Os3NiSb3As5 [Pm] was studied in DFT (PBE), where its Os-site bond length averaged over the 6 nearest neighbours equals 2.564 Å.
NiOsCl6 [C2] was studied in PBE+D3(BJ), where its Os-site bond length averaged over the 6 nearest neighbours equals 2.336 Å.